Simulation summary

* Al-terminated RuAl(100) slab with In substituted at one Al site 2.8 Å below the surface: BEEF-vdW on rescaled rev-vdW-DF2 geometries (remark: the same calculation in rev-vdW-DF2 missed its lab check on pure metals) substitution energy E_sub with InH3 gas minus 3/2 H2 as the In reservoir and solid Al as the Al reservoir 0.04 eV, segregation energy relative to the equivalent site 5.8 Å below the surface (negative if this site is favored) -0.10 eV
* Mg-doped ferromagnetic Co(0001) (one Co site substituted, 4.0 Å below the surface): RPBE on rescaled rev-vdW-DF2 geometries (remark: the same calculation in rev-vdW-DF2 missed its lab check on pure metals) formation energy of substitutional Mg on the Co site, referenced to solid Mg and ferromagnetic solid Co 0.74 eV
* Si-terminated PtSi(011) with one Si atom in the surface plane replaced by F, lattice constants ordered b < a < c, fluorine displaced from the site upon relaxation: rev-vdW-DF2 (remark: this method missed its lab check on pure metals; metastable, as the impurity lies over 1 eV lower away from the site) substitution energy of F for Si (F referenced to gas-phase HF minus ½ H2, Si to solid Si) 0.95 eV, segregation energy relative to the equivalent site 5.1 Å below the surface (negative if this site is favored) -1.46 eV
* O in place of one Zr atom 4.3 Å below the Si-terminated ZrSi2(021) surface, axes c < a < b, O relaxes off the site: rev-vdW-DF2 (remark: this method missed its lab check on pure metals) substitution energy of O for Zr (O referenced to gas-phase H2O minus H2, Zr to solid Zr) 3.97 eV, segregation energy relative to the equivalent site 4.6 Å below the surface (negative if this site is favored) -0.15 eV
* boron replacing one titanium atom 1.3 Å below the silicon-terminated (021) face of C49-TiSi2, axes a < c < b, B relaxes off the site: rev-vdW-DF2 (remark: this method missed its lab check on pure metals; the real surface would probably be partly covered by its own adatoms; a host atom moved far off its site; metastable, as a structure with a displaced host atom lies lower) substitution energy E_sub with BH3 gas minus 3/2 H2 as the B reservoir and solid Ti as the Ti reservoir 2.25 eV
* single Si dopant replacing a host atom 2.2 Å under the Ti(0001) surface: RPBE on rescaled rev-vdW-DF2 geometries (remark: the same calculation in rev-vdW-DF2 missed its lab check on pure metals; magnetic, but relaxed without spin) substitution energy E_sub (Si on the Ti site, elemental solid reference states) -1.40 eV, segregation energy relative to the equivalent site 4.5 Å below the surface (negative if this site is favored) 0.14 eV
* Zn substituting for one Si atom at a depth of 0.5 Å in Si-terminated tetragonal MoSi2(112): r2SCAN+rVV10 on rescaled rev-vdW-DF2 geometries (remark: the same calculation in rev-vdW-DF2 missed its lab check on pure metals) substitution energy E_sub (Zn on the Si site, elemental solid reference states) 0.25 eV, segregation energy relative to the equivalent site 4.4 Å below the surface (negative if this site is favored) -0.93 eV
* Al substituting for one Ti atom at a depth of 1.3 Å in Al-terminated Al3Ti(110): rev-vdW-DF2 (remark: this method missed its lab check on pure metals) substitution energy E_sub (Al on the Ti site, elemental solid reference states) 1.62 eV, segregation energy relative to the equivalent site 4.0 Å below the surface (negative if this site is favored) -0.03 eV
* C_Ti in γ-TiAl(110) (Al termination, site depth 4.2 Å), indices with respect to the four-atom unit cell, C leaves the site during geometry optimization: rev-vdW-DF2 (remark: this method missed its lab check on pure metals) substitution energy E_subst with CH4 gas minus 2 H2 as the C source and solid Ti as the Ti sink 2.52 eV
* single P dopant replacing a host atom 4.6 Å under the W(100) surface: RPBE on rescaled rev-vdW-DF2 geometries (remark: the same calculation in rev-vdW-DF2 missed its lab check on pure metals) substitution energy E_sub with PH3 gas minus 3/2 H2 as the P reservoir and solid W as the W reservoir 1.98 eV
* Al in place of one Rh atom 3.7 Å below the Rh(100) surface: r2SCAN+rVV10 on rescaled rev-vdW-DF2 geometries (remark: the same calculation in rev-vdW-DF2 missed its lab check on pure metals) substitution energy E_sub (Al on the Rh site, elemental solid reference states) -1.74 eV
* Mo in place of one Sc atom in the top plane of the Sc-terminated ScSi(010) surface, axes c < a < b: rev-vdW-DF2 (remark: this method missed its lab check on pure metals) substitution energy E_sub (Mo on the Sc site, elemental solid reference states) 1.86 eV
* single Cu dopant replacing a host atom 2.2 Å under the Nb(110) surface: RPBE on rescaled rev-vdW-DF2 geometries (remark: the same calculation in rev-vdW-DF2 missed its lab check on pure metals) substitution energy E_sub (Cu on the Nb site, elemental solid reference states) 0.75 eV, segregation energy relative to the equivalent site 4.6 Å below the surface (negative if this site is favored) 0.37 eV
* Ti in place of one Si atom 4.2 Å below the Si-terminated MnP-type RhSi(011) surface, axes b < a < c: BEEF-vdW on rescaled rev-vdW-DF2 geometries (remark: the same calculation in rev-vdW-DF2 missed its lab check on pure metals) substitution energy E_sub (Ti on the Si site, elemental solid reference states) 1.08 eV
* C in place of one Ni atom 4.4 Å below the Ni-terminated δ-Ni2Si(100) surface, axes b < a < c, C relaxes off the site: BEEF-vdW on rescaled rev-vdW-DF2 geometries (remark: the same calculation in rev-vdW-DF2 missed its lab check on pure metals; the clean slab may be magnetic) reaction energy for replacing one Ni with C, consuming CH4(g) and forming 2 H2(g) and ferromagnetic Ni(s) 4.97 eV
* Si-terminated CoSi2(111) slab with Mg substituted at one Si site 6.1 Å below the surface: RPBE on rescaled rev-vdW-DF2 geometries (remark: the same calculation in rev-vdW-DF2 missed its lab check on pure metals; the thin clean slab is slightly more stable with its upper planes slid) substitution energy E_sub (Mg on the Si site, elemental solid reference states) 1.23 eV